At the HSE06 level, PaF4 [P-421c] shows a computed band gap Eg of 2.89 eV.